Calculated properties

monoclinic yttrium borate, temperature: 300, mass of: Y, mass: 27.0 by Boltzmann equation in the hybrid HSE06, with Y's mass set to 27 => average lattice thermal conductivity at 300 K from the Boltzmann transport equation (HSE06, mass of one element changed) 9.22 W m-1 K-1, maximum directional κ_lat at T = 300 K from the phonon BTE with HSE06 force constants and an artificial mass for one element 11.10 W m-1 K-1, phonon thermal conductivity κ_ph in the lowest-κ direction at 300 K, from the Boltzmann equation with the HSE06 hybrid functional and a modified mass for one element 8.03 W m-1 K-1, κ_ph along the most conductive direction divided by κ_ph along the least conductive at 300 K (Peierls–Boltzmann equation, HSE06, one element's mass artificially changed) 1.38, HSE06-BTE mean phonon thermal conductivity κ_ph at 300 K with no isotope disorder and the mass of one element substituted 9.26 W m-1 K-1, mean frequency-normalised phonon broadening at 300 K from HSE06 Boltzmann transport with one element's atomic mass artificially changed 1.50 %
LiZrSe2 (space group P63/mmc), (11-28) surface by r²SCAN => surface energy γ 0.77 J/m2